Computed values

formula; case; functional; remark; result
Ir(CH2CHCHCH2)Cp adsorbed on Ir(111) precovered with 5.6 CO per nm²; 1.61 nm² cell; RPBE//rev-vdW-DF2; the same calculation in rev-vdW-DF2 missed its lab check on clean surfaces; "formation energy (against Ir(CH2CHCHCH2)Cp(g)) 0.60 eV; shift in adsorption energy vs. the clean surface (positive if weaker) 0.27 eV"
COOH adsorbed on Ru(0001) with a precoverage of 5.9 CO nm⁻²; 1.02 nm² cell; r2SCAN+rVV10//rev-vdW-DF2; the same calculation in rev-vdW-DF2 missed its lab check on clean surfaces; "E_f [H2O(g)/CH4(g)/H2(g) reference] 1.06 eV; shift in adsorption energy vs. the clean surface (positive if weaker) -0.05 eV"
atomic oxygen adsorbed on molybdenum (321) with oxygen preadsorbed at 13.2 atoms/nm²; 1.67 nm² cell; r2SCAN+rVV10//rev-vdW-DF2; "the same calculation in rev-vdW-DF2 missed its lab check on clean surfaces; the layer rearranges into a lower form than its reference"; ΔEf [H2O(g)/H2(g) reference] -1.97 eV
CH3CHI/Rh(111) precovered with hfac at a density of 1.3 nm⁻²; 1.57 nm² cell, hfac: hexafluoroacetylacetonate; RPBE//rev-vdW-DF2; the same calculation in rev-vdW-DF2 missed its lab check on clean surfaces; E_f [CH4(g)/HI(g)/H2(g) reference] 1.61 eV